DFT results

Calculations on tBuNH2 adsorbed on Ru(0001), with a full layer of H in fcc hollows (not dissociated, surface concentration 0.99E14 cm-2) with r2SCAN+rVV10 yield a shortest bond from adsorbate N to surface Ru of 2.60 angstrom and a largest C-N bond length change upon adsorption of 0.016 angstrom.
With transition-state theory with Eckart tunneling on PW6B95-D3(BJ)//ωB97X-D3(BJ), we obtain for the gas-phase oxidative addition W(CO)5 + CH3CH2I → W(C2H5)I(CO)5 (remark: the same calculation in ωB97M-V missed its lab check on rates; may be far slower at low pressure; backside and radical paths weren't searched) a log₁₀ of the second-order rate constant (cm³ molecule⁻¹ s⁻¹) in the infinite-pressure limit at 100 °C of -20.2, a log₁₀ of the second-order rate constant (cm³ molecule⁻¹ s⁻¹) in the infinite-pressure limit at 200 °C of -19.1, a log₁₀ of the second-order rate constant (cm³ molecule⁻¹ s⁻¹) in the infinite-pressure limit at 300 °C of -18.3 and a log₁₀ of the second-order rate constant (cm³ molecule⁻¹ s⁻¹) in the infinite-pressure limit at 400 °C of -17.8.
Calculations on the gas-phase reaction Te(iPr)2 + HF → Te(iPr)F + C3H8 with transition-state theory on ωB97M(2)//PBE0-D3(BJ) (remark: not checked against measurements; the barrier from the reactants' complex may be much higher) yield a base-10 logarithm of the per-molecule reaction rate in s⁻¹ at 200 °C and p(co-reactant) = 100 Pa of -20.7, a base-10 logarithm of the per-molecule reaction rate in s⁻¹ at 300 °C and p(co-reactant) = 100 Pa of -16.5 and a base-10 logarithm of the per-molecule reaction rate in s⁻¹ at 400 °C and p(co-reactant) = 100 Pa of -13.5.
With RPBE + defect scattering theory, we obtain for substitutional C (C_Ta) in the off-centre configuration in ditantalum silicide (I4/mcm) (remark: not checked against measurements; spin-orbit coupling would change it) a direction-averaged residual resistivity per atomic percent in the dilute limit of 65.6 μΩ cm per at.%.
With DFT-HSE06, we obtain for the O-site F dopant in amorphous InGaZnO (In/Ga/Zn = 2/2/1) (site-averaged (n = 3), host O bonded to 1 In and 2 Ga before substitution) (remark: a learned potential made the glass; not checked against measurements; some sites trap no further electrons; some of its traps are shallow in r2SCAN, and may ionise in a larger cell) a trap depth E$_c$ − E$_t$ (+/-) of -0.82 eV.
With HSE06 on r2SCAN geometries, we obtain for an extra Rh atom in amorphous hydrogenated SiC (SiC:H) containing 42% H (net charge -1, Fermi energy at midgap, cell average over ground-state sites) (remark: not checked against measurements; the glass is a bond-switching model) a solution energy relative to an isolated Rh atom of -4.02 eV.
Calculations on interstitial O in amorphous Ga-Zn oxide (Ga:Zn = 2:1) (at a site where it rests at charge 0 as a peroxide ion, with O bonded to Ga at 1.92 Å, Zn at 1.96 Å, and O bonded to Ga at 1.87 Å, Fermi level at the conduction band minimum, against ½O2) with HISS (remark: a learned potential made the glass; not checked against measurements, and a related check on crystals missed; a single hole may be bound too weakly; one site in one model; a lower form of another sort isn't counted) yield an energy required to form the defect in charge state -1 of -0.63 eV.
Calculations on an O atom (bonded to 1 Ga and 3 Zn; 3.28 Å from the defect) at an O vacancy (charge +2; the missing O was bonded to 2 In and 1 Ga; nearest metals In at 2.1 Å, In at 2.5 Å, Ga at 2.6 Å, Ga at 3.2 Å and Zn at 3.6 Å) in a-InGaZnO$_4$ (low density, 5.53 g/cc) with DFT-r2SCAN (remark: not checked against measurements; a learned potential made the glass; includes a lasting rearrangement of the glass; without the cell's charged background, about 0.2 eV higher per unit of positive charge; with the core hole its sign may differ) yield an O 1s binding energy shift without final-state effects, relative to the O average in the defect-free film of -0.51 eV and an O 1s binding energy shift in the initial-state approximation, relative to the same atom without the defect of 0.14 eV.
With transition-state theory on CCSD(T)//PBE0-D3(BJ), we obtain for the gas-phase reaction TaCl4(NEt2) → TaHCl4 + EtN=CHMe (remark: not checked against measurements; the saddle lies below the separated products) a log10(k∞/s⁻¹) at 200 °C of -6.9, a log10(k∞/s⁻¹) at 300 °C of -3.3 and a log10(k∞/s⁻¹) at 400 °C of -0.8.
Calculations on a neutral Sr atom interacting with a neutral Te atom in vacuum (lowest electronic state found, head-on collision, vs. center-of-mass energy) with scalar-relativistic r2SCAN (remark: not checked against measurements) yield a turning-point distance for a collision energy of 1000 eV of 0.699 angstrom and a turning-point distance for a collision energy of 3000 eV of 0.4915 angstrom.
With DFT-PBEsol, we obtain for Al diffusion along the coincidence interface of Cu(111) with C-terminated 3C-SiC(-1-1-1) (13:9 coincidence cell, rotation angle 13.9°, SiC strained by -1.4% and -1.4%) (remark: the same calculation in r2SCAN missed its lab check; an idealized interface) an activation enthalpy of diffusion in the [$\bar{1}$01] direction, including any defect formation enthalpy of 1.21 eV, an activation enthalpy of diffusion in the [1$\bar{2}$1] direction, including any defect formation enthalpy of 1.21 eV, an activation energy difference relative to bulk diffusion, along the easiest direction of -0.77 eV and an activation energy of the triple product sδD_gb minus that of bulk diffusion (easiest direction) of -1.09 eV.
With DFT-r2SCAN, we obtain for the Σ75 52.2° asymmetric (3 $\bar{4}$ 0)/(2 $\bar{1}$1 10) GB in fcc Cu with segregated C (lowest arrangement found, 8.34 solute atoms per nm²) (remark: the solute changed the boundary's structure; a lower structure may exist) a shortest C–Cu interatomic distance of 1.91 angstrom, an average atoms-in-molecules (AIM) charge of the C solutes of -0.38 e and an average Voronoi volume per C solute atom of 7.5 Å^3.
With detailed balance with unit sticking on RPBE//rev-vdW-DF2, we obtain for CH$_3$NCCH$_2$* on Al-terminated RuAl(100) (remark: the same calculation in rev-vdW-DF2 missed its lab check on binding energies) a desorption rate constant at 200 °C, log10(k/s⁻¹) of 2.4, a desorption rate constant at 300 °C, log10(k/s⁻¹) of 5.2 and a desorption rate constant at 400 °C, log10(k/s⁻¹) of 7.2.
Calculations on He hopping between interstitial positions in iridium (path: the lowest for long-range travel) with DFT-PBEsol (remark: this method missed its lab check) yield a minimum eigenvalue of ΔP$_{ij}$ = P$_{ij}$(saddle) − ⟨P$_{ij}$(ground state)⟩, averaged over orientations, P being the elastic dipole tensor (positive for expansion) of -8.7 eV, a middle eigenvalue of ΔP = P$_{saddle}$ − ⟨P$_{ground}$ state⟩, with ⟨ ⟩ the average over orientations (positive for lattice expansion) of -0.1 eV and a largest principal value of the saddle-point elastic dipole tensor relative to the orientationally averaged ground-state dipole tensor (positive for lattice expansion) of 14.3 eV.
With RPBE on rescaled rev-vdW-DF2 geometries, we obtain for one B atom filling a single Ni vacancy 0.7 Å beneath the Si-terminated (111) facet of NiSi$_2$ (remark: the same calculation in rev-vdW-DF2 missed its lab check on pure metals) a B_Ni defect formation energy with chemical potentials from gas-phase BH$_3$ minus 3/2 H$_2$ for B and the ferromagnetic elemental solid for Ni of 1.88 eV and an energy of segregation from the corresponding site 3.8 Å deep to this site (negative if favorable) of -0.39 eV.
With r2SCAN+rVV10, we obtain for the reaction NH3(g) → NH2* + H* (dissociative adsorption; NH2 goes to the Si atom and H to the C atom) at an atom of a step's edge and a top atom bonded to it (bare Si and bare C) on bilayer-stepped 4H-SiC(000$\bar{1}$), otherwise H-saturated (2.62 nm² simulation cell) a R(N-Si) in the transition-state geometry, new bond of 1.86 angstrom, a R(H-C) in the transition-state geometry, new bond of 1.59 angstrom, a d(N–H) at the TS (bond cleaved) of 1.26 angstrom and a lower bound on the imaginary frequency of the transition state of 1410 cm⁻¹.
With PBE0-D3(BJ)//ωB97X-D3(BJ), we obtain for the gas-phase dissociative ionization e⁻ + AlH2(NEtMe2) → AlH2 + NEtMe2⁺ + 2 e⁻ (remark: not checked against measurements) a reaction threshold energy from thermochemistry at 0 K of 8.62 eV.
Calculations on Co(CH2CCH2)(CO)2 adsorbed on Co(0001) with RPBE//rev-vdW-DF2 (remark: the same calculation in rev-vdW-DF2 missed its lab check; some starts fell apart, so it may be short-lived) yield an energy of formation from Co(s), CH$_4$(g), H$_2$O(g) and H$_2$(g) of 8.24 eV.
Calculations on 4-hydroxypent-3-en-2-one (acetylacetone enol) adsorbed on the bare In$_{0.5}$Ga$_{0.5}$As (110) facet (not dissociated, surface concentration 0.69E14 cm-2) with rev-vdW-DF2//r2SCAN+rVV10 (remark: the same calculation in r2SCAN+rVV10 missed its lab check; the alloy is an ordered stand-in) yield an energy of adsorption, negative when adsorption is favorable of -0.83 eV.
With r2SCAN+rVV10, we obtain for the reaction [C2H5O]* + Mo(cht)(CO)3 → [C2H5O]Mo(cht)(CO)2* + CO (Mo(cht)(CO)3 = tricarbonyl(cycloheptatriene)molybdenum) at a full inhibitor layer of ethanol (bound by EtOH + OH* → C2H5O* + H2O; 5.4 per nm²), less one molecule per cell, on amorphous Al2O3 with 7.2 OH per nm² (1.11 nm² cell) (remark: not checked against measurements; one patch of a glass that a learned potential made; the slab has a lower form) a reaction energy from the separated reactants to the adsorbed products of 0.27 eV and a reaction energy from the separated reactants to the separated products of 0.29 eV.
With DFT-PBEsol, we obtain for the Au$_\text{Ti}$ defect in C54 titanium disilicide (remark: not checked against measurements) a P$_{min}$, lowest principal value of the elastic dipole tensor P$_{ij}$ (P > 0 for expansion) of 0.4 eV, a median of the three elastic dipole tensor eigenvalues (positive when the crystal tends to expand) of 3.2 eV and a highest principal component of the elastic dipole tensor, P$_{max}$ (positive for expansion of the host) of 4.8 eV.
Calculations on wz-Ga$_{0.75}$Sc$_{0.25}$N with a cation-site La concentration of 4.17% (fully relaxed, single Ga$_{34}$Sc$_{12}$La$_2$N$_{48}$ SQS) with DFT-r2SCAN (remark: not checked against measurements) yield an a-axis length of 3.309 angstrom and a c lattice parameter of 5.238 angstrom.
Calculations on Si-doped tetragonal ZrO$_2$ (P42/nmc, 12.5% cation substitution) with dopants sequentially filling adjacent cation planes perpendicular to the a axis of the polar phase (Zr$_{28}$Si$_4$O$_{64}$ cell at its equilibrium lattice parameters) with DFT-PBEsol (remark: the same calculation in r2SCAN+rVV10 missed its lab check; the tetragonal cell is distorted, and is tetragonal only on average) yield a total energy difference with respect to the polar Pca2_1 polymorph of -39.3 meV per formula unit.
Calculations on an In atom (bonded to 5 O; 3.67 Å from the defect) at interstitial H (charge -1; as H on metal; nearest metals Ga at 1.6 Å, Ga at 2.4 Å, Ga at 2.7 Å, Ga at 2.8 Å and Zn at 3.4 Å) in amorphous In-Ga-Zn oxide (In:Ga:Zn = 1:2:1) with DFT-r2SCAN (remark: such values missed their lab check, which had only other elements; a learned potential made the glass; usually not the lowest form at this charge) yield a QCC C_Q for In-115 of 88 MHz and an EFG asymmetry parameter η of 0.52.